| compound | case | method | remark | result |
|---|---|---|---|---|
| hydrogen transfer from adsorbed CH3CHCHC to the Si-terminated (10-11) surface of hexagonal MoSi2 to form adsorbed CH2CHCHC | - | RPBE//rev-vdW-DF2 | not checked against measurements | reaction energy at infinite separation of the adsorbed species 0.09 eV |
| the reaction NH* → H* + N* on Ir(211) precovered with 9.1 NH per nm² | 1.09 nm² cell | optB88-vdW//rev-vdW-DF2 | not checked against measurements; the layer rearranges into a higher form than its reference, and a lower one may exist | reaction energy at infinite separation of the adsorbed species 0.40 eV |
| *Al(CH3CH(CH2)CH3)3Cl → *Al(CH3CH(CH2)CH3)3 + *Cl on RuAl(110) (Al/Ru termination) | - | RPBE//rev-vdW-DF2 | this method puts whole depositions too far uphill | reaction energy at infinite separation of the adsorbed species -0.50 eV |
| reaction Al(dmap)(CH3)* → Al(dmap)* + CH3* on Al-terminated NiAl(100) | dmap: 1-dimethylamino-2-propoxide | optB88-vdW//rev-vdW-DF2 | this method puts whole depositions too far uphill | reaction energy at infinite separation of the adsorbed species -0.36 eV |
| (2×1) Si(100) with one hydrogen atom chemisorbed on each atom of the surface dimers | etch step (*Si)2(*SiH)Si• + FNO(g) → (*Si)2(*SiH)SiF + NO(g) (the dangling bond taking F from FNO), in-plane cell area of 1.18 nm² | HSE06-D3(BJ)//r2SCAN+rVV10 with a ωB97M-V cluster correction | not checked against measurements; other bonds change too | E(separated products) − E(separated reactants) -3.26 eV; final-state energy relative to the separated reactants (products still adsorbed) -4.76 eV; desorption energy of the gas-phase product 1.50 eV |
| reaction W((CH3)3CN)2(N(CH3)2)2* → W((CH3)3CN)2(N(CH3)2)* + N(CH3)2* on Si-terminated tetragonal WSi2(112) | - | r2SCAN+rVV10//rev-vdW-DF2 | this method puts whole depositions too far uphill | reaction energy at infinite separation of the adsorbed species -1.18 eV |
| amorphous phase of InGaZnO4 | reaction Zn-O + CH3OH → Zn-OCH3 + H-O of one molecule with one Zn-O bond, at one 1.99 Å bond picked for a low product, with the attacked Zn bonded to 5 O, and the leaving O to 1 Ga, 2 Zn and 1 In at angles of 88°, 104° and 137° to the bond | r2SCAN on r2SCAN+rVV10 geometries | the same calculation in r2SCAN+rVV10 missed its lab check on reaction energies; a learned potential made the glass; other bonds change too; the search is unsure in glasses with a metal; the molecule splits at another bond first; the attacked bond doesn't fully break | reaction energy ΔE referenced to the isolated molecule and the bare glass, negative if favorable 0.65 eV |
| bond scission of adsorbed CH3C(O)2CHC(CH2)O that gives CH3C(O)2CHC(CH)O* and H* on rhodium (100) | - | optB88-vdW//rev-vdW-DF2 | not checked against measurements | reaction energy at infinite separation of the adsorbed species 0.36 eV |
| adsorbed CH2NH2 → adsorbed CHNH2 + adsorbed H on θ-CuAl2(101) with Al/Cu termination | - | rev-vdW-DF2 | not checked against measurements | reaction energy at infinite separation of the adsorbed species 0.53 eV |
| reaction Ta(NH2)Cp(CO)2* → TaCp(CO)2* + NH2* on N-terminated ε-TaN(10-11) | - | r2SCAN+rVV10//rev-vdW-DF2 | this method puts whole depositions too far uphill; a pose with a barely broken bond is lower | reaction energy at infinite separation of the adsorbed species -0.71 eV |
| a-Si3N4 with coverages of 4.3 nm⁻² for F and 4.3 nm⁻² for NH | etch step F2(g) → F (on a further H) + F (on a further N), with the surface's N-H parted, which frees HF (the first reaction of F2 near the Si-N back bond of (*N)3SiF), near the site: one N that starts bonded to Si at 1.74, Si at 1.77 and Si at 1.79 Å, 1.16 nm² cell | RPBE//r2SCAN+rVV10 | not checked against measurements; its edge-sharing tetrahedra may be unusually reactive; one patch of a glass that a learned potential made; one site of one small amorphous model; the surface is metastable, as it has a lower form | reaction energy ΔEr (product relative to isolated reactants) -1.42 eV |
| Si0.5Ge0.5(100)-(2×1), with one H on each dimer atom | etch step (*Si)Si(OH)3 + H2O(g) → *SiH + Si(OH)4(g) (H2O breaking the last Si-Si back bond; once the site has reacted with 2 H2O), at the Si that starts bonded to O at 1.63, O at 1.64, O at 1.64 and Si at 2.35 Å, whose 2.35 Å bond breaks, 1.22 nm² cell | rev-vdW-DF2//r2SCAN+rVV10 | not checked against measurements; may include the relief of strain in an etched pit; one random arrangement of the alloy | E(separated products) − E(separated reactants) -0.85 eV; final-state energy relative to the separated reactants (products still adsorbed) -1.30 eV; desorption energy of the gas-phase product 0.45 eV |
| fivefold-coordinated site on the α-AlF3 (01-12) surface | ligand transfer F* + GeCl4 → Cl* + GeFCl3, which hands Cl to a top Al atom (originally bonded to 5 F), cell area 1.92 nm² | HSE06-D3(BJ)//r2SCAN+rVV10 | not checked against measurements; the ligand ends on another atom | reaction energy from the strongest-bound state located to the separated products 1.38 eV |
| the reaction Hf(NH2)I* → Hf(NH2)* + I* on Hf/N-terminated HfN(100) | - | r2SCAN+rVV10//rev-vdW-DF2 | this method puts whole depositions too far uphill | reaction energy at infinite separation of the adsorbed species 0.79 eV |
| elementary step SiCl3OCH(CH2N(CH3)2)(CH3)* → Cl* + SiCl2OCH(CH2N(CH3)2)(CH3)* on Ni/Si-terminated NiSi(010), axis setting b < a < c | - | r2SCAN+rVV10//rev-vdW-DF2 | not checked against measurements; the surface itself rearranges | reaction energy at infinite separation of the adsorbed species -1.55 eV |
| reaction of adsorbed Ni(tmeda)Cl2 with adsorbed Al(CH3)2 to give adsorbed Ni(tmeda)Cl and adsorbed Al(CH3)2Cl on Al-terminated Ni2Al3(10-11) | tmeda: tetramethylethylenediamine | rev-vdW-DF2 | this method puts whole depositions too far uphill | reaction energy at infinite separation of the adsorbed species -0.54 eV |